First-principles data

La-Au compound LaAu<sub>2</sub>, (110) film, ≈8 Å thick, Au → Ag substitution at the outermost Au sites; BLYP; D(E) averaged from about 0.2 eV below to about 0.2 eV above E<sub>F</sub>: 0.825 states/eV per atom
La-Y-Ga compound La<sub>4</sub>YGa<sub>5</sub> [P4/mmm], (1 1 0) surface, film 5.2 angstroms in thickness; r²SCAN+SOC; surface energy: 0.90 J m⁻²
Pt-Ni-Cu compound PtNi<sub>4</sub>Cu<sub>4</sub> [I4/mmm], (1 0 0) surface, film 7.6 angstroms in thickness; r2SCAN (remark: doubtful); vacuum work function: 4.23 eV
orthorhombic perovskite CrScO<sub>3</sub>, (0 0 1) surface, film 7.5 angstroms in thickness; r2SCAN (remark: not the ground state); magnetic moment: 0.60 Bohr magnetons per atom
YTaO<sub>4</sub> (yttrium tantalum oxide) [Pmn2<sub>1</sub>], (1 0 0) surface, film 7.1 angstroms in thickness; MACE-MPA-0 (machine-learned potential); surface energy: 0.79 J m⁻²
ordered Hf<sub>0.75</sub>Ti<sub>0.25</sub>S<sub>2</sub> [R-3m], La<sub>Hf</sub> defect, 1-in-12 replacement; vdW-DF-C09 (remark: doubtful: it includes the strain energy of another functional's geometry); substitution energy: 1.31 eV
Ag3Te [P63/mmc], (10-10) surface, 10.7 Å film; AM05; vacuum work function: 4.48 eV
Cd7HgS2Se6 [P3m1], neutral S vacancy (next to 4 Cd), 32-atom cell, from the pure elements; GAM (remark: doubtful: it includes the strain energy of another functional's geometry); E<sub>f</sub>: 1.98 eV